Simulation summary

1. scheelite-type scandium vanadate (space group I4$_1$/a), Pt substituting for vanadium ($\mathrm{Pt_{V}}$), 1 in every 4 substituted: DFT (r2SCAN) net magnetic moment of the simulation cell (spin only) 1 μB, maximum local spin moment 0.350 μB
2. matlockite-type BaFCl (space group P4/nmm), neutral F-site vacancy ($\mathrm{V_{F}}$), 24 atoms/cell: DFT (r2SCAN) net magnetic moment of the simulation cell (spin only) 0.999 μB, maximum local spin moment 0.031 μB
3. Mg2Pb3S5 (space group C2/m), Bi substituting for Pb (site 1 of 2), 1 in 12: r2SCAN+rVV10 (remark: doubtful) net magnetic moment of the simulation cell (spin only) 0.334 μB, maximum local spin moment 0.029 μB
4. Ga$_5$N$_2$As$_2$Sb (space group R3m), Ge substituting for As ($\mathrm{Ge_{As}}$) (site 1 of 2), 1 in every 8 substituted: DFT (r2SCAN) (remark: doubtful: the moment doesn't fit the electron count, so bands are partly filled on this k-mesh) net magnetic moment of the simulation cell (spin only) 0.539 μB, maximum local spin moment 0.079 μB
5. hexacyanocobaltic acid (space group P$\bar{3}$1m), neutral N self-interstitial ($\mathrm{N_{i}}$), 32 atoms/cell: DFT (r2SCAN) net magnetic moment of the simulation cell (spin only) 3 μB
6. VCsS$_2$O$_8$ (space group P$\bar{3}$), neutral S-site vacancy ($\mathrm{v_{S}}$), 36 atoms/cell: DFT (PBEsol) (remark: doubtful: the moment doesn't fit the electron count, so bands are partly filled on this k-mesh) net magnetic moment of the simulation cell (spin only) 2.535 μB, maximum local spin moment 1.201 μB
7. hexagonal lithium cadmium borate, neutral Cd-site vacancy ($\mathrm{V_{Cd}}$), 36 atoms/cell: DFT (PBEsol) (remark: doubtful) net magnetic moment of the simulation cell (spin only) 0.336 μB, maximum local spin moment 0.236 μB
8. MgLiCsS$_2$ (space group C2/m), P substituting for S ($\mathrm{P_{S}}$) (5-fold site), 1 in every 12 substituted: PBEsol+D3(BJ) net magnetic moment of the simulation cell (spin only) 1 μB, maximum local spin moment 0.392 μB
9. w-boron nitride (space group P6$_3$mc), Cr substituting for B ($\mathrm{Cr_{B}}$), 1 in every 24 substituted: DFT (PBEsol) net magnetic moment of the simulation cell (spin only) 3 μB, maximum local spin moment 2.542 μB
10. Cs$_4$HF$_3$ (space group Pm$\bar{3}$m), neutral H-site vacancy ($\mathrm{V_{H}}$), 32 atoms/cell: DFT (r2SCAN) net magnetic moment of the simulation cell (spin only) 1 μB, maximum local spin moment 0.026 μB
11. CrMgCs$_2$H$_6$ (space group P$\bar{3}$m1), neutral Cs self-interstitial ($\mathrm{Cs_{i}}$), 30 atoms/cell: PBEsol+SOC net magnetic moment of the simulation cell (spin only) 5.001 μB, maximum local spin moment 1.680 μB, magnitude of the largest atomic orbital magnetic moment 0.009 μB
12. LiBC$_2$O$_4$F$_2$ (space group Cmcm), N substituting for O ($\mathrm{N_{O}}$) (site 1 of 2), 1 in every 16 substituted: r2SCAN+D3(BJ) net magnetic moment of the simulation cell (spin only) 1 μB, maximum local spin moment 0.448 μB
13. PdMnTe$_2$ (space group R3m), Bi substituting for Te ($\mathrm{Bi_{Te}}$) (next to 3 Mn and 1 Pd), 1 in every 14 substituted: HSEsol net magnetic moment of the simulation cell (spin only) 25.18 μB, maximum local spin moment 4.335 μB
14. ordered LiIn$_{0.5}$Al$_{0.5}$Se$_2$ (space group I$\bar{4}$2m), Ti substituting for In ($\mathrm{Ti_{In}}$), 1 in every 4 substituted: PBEsol+SOC net magnetic moment of the simulation cell (spin only) 1.001 μB, maximum local spin moment 0.823 μB, magnitude of the largest atomic orbital magnetic moment 0.007 μB
15. MgCaLiSiN$_3$ (space group C2/m), O substituting for N ($\mathrm{O_{N}}$) (4-fold site), 1 in every 12 substituted: r2SCAN+rVV10 net magnetic moment of the simulation cell (spin only) 1 μB, maximum local spin moment 0.068 μB
16. glaserite-type LuRb$_3$P$_2$O$_8$, neutral Rb-site vacancy ($\mathrm{V_{Rb}}$) (7-fold site), 42 atoms/cell: hybrid DFT (HSE06) net magnetic moment of the simulation cell (spin only) 1 μB